Computed values

r2SCAN+rVV10 gives triclinic CuC6H8O4·2H2O (P-1) an isochoric specific heat at 298 K of 0.984 J/(g K).
r2SCAN+rVV10 predicts that hexagonal CrS8W3 (P-6m2) (for T = 300 K) has a median speed (heat carriers along the worst direction) of 1.3 km/s and a median lifetime (heat carriers along the worst direction) of 96 ps.
r2SCAN predicts that monoclinic SSe2SiY4 (P2/m) has an electron phonon coupling lambda of 0.30, a three lowest branches share of lambda of 13 %, a superconducting temperature of 0.00 K, a superconducting temperature anisotropic of 0.00 K, a Sommerfeld coefficient with phonon enhancement of 8.1 mJ/(K² mol of formula units) and a states of both spins at Fermi level of 0.33 per eV per atom.
r2SCAN+rVV10 gives orthorhombic BaIn2Te4 (Cccm) (for T = 600 K) a lattice thermal conductivity (a) of 0.99 W/(m K), a lattice thermal conductivity (b) of 0.62 W/(m K) and a lattice thermal conductivity (c) of 0.59 W/(m K).
r2SCAN with spin–orbit coupling predicts that hole carriers in α-B has a highest power factor over relaxation time (with a coefficient of at least 100 microvolt per K, 600 K) of 14 ×10¹⁰ W/(m K² s) and a highest power factor over relaxation time (with a coefficient of at least 100 microvolt per K, 900 K) of 28 ×10¹⁰ W/(m K² s).
r2SCAN with spin–orbit coupling predicts that electrons in ZnScGaO4 (R3m) has a Seebeck coefficient at 900 K (doping 1e+18 per cm³) of -509 μV/K, a Seebeck coefficient at 900 K (doping 1e+19 per cm³) of -313 μV/K and a Seebeck coefficient at 900 K (doping 1e+20 per cm³) of -137 μV/K.
r2SCAN predicts that Ta 4f in hexagonal Ru3Ta (P-6m2) (reference: tantalum, in space group 229) has a binding energy from the Fermi level of 21.91 eV, a binding energy shift of 0.31 eV, an initial state part of the shift of 0.26 eV and a screening part of the shift of 0.05 eV.
HSE06 with spin–orbit coupling gives hole carriers in monoclinic AsAuSn (C2) a highest power factor over relaxation time (300 K) of 9.5 ×10¹⁰ W/(m K² s), a highest power factor over relaxation time (600 K) of 35 ×10¹⁰ W/(m K² s) and a highest power factor over relaxation time (900 K) of 65 ×10¹⁰ W/(m K² s).
r2SCAN+rVV10 gives rhombohedral CdMgSSe (R3m) a rms displacement at 298 K (S, c) of 0.123 Å and a rms displacement at 298 K (S, perpendicular to c) of 0.113 Å.
HSE06 with spin–orbit coupling predicts that conduction electrons in orthorhombic Al2BaTe4 (Cccm) has a highest power factor over relaxation time (300 K) of 2.3 ×10¹⁰ W/(m K² s), a highest power factor over relaxation time (600 K) of 6.2 ×10¹⁰ W/(m K² s) and a highest power factor over relaxation time (900 K) of 11 ×10¹⁰ W/(m K² s).
r2SCAN+rVV10 gives monoclinic InSeTe2 (P2_1/m) a highest phonon frequency of 207 cm-1, a mean phonon frequency of 104 cm-1, a Debye temperature of the mean phonon frequency of 200 K, a widest phonon gap of 21 cm-1, a zero point energy of 19.4 meV/atom and an isochoric specific heat at 298 K of 0.217 J/(g K).
r2SCAN predicts that tetragonal Bi2FeHf2Ni (I-42d) (for T = 300 K) has a lattice thermal conductivity (a) of 16 W/(m K), a lattice thermal conductivity (b) of 16 W/(m K) and a lattice thermal conductivity (c) of 16 W/(m K).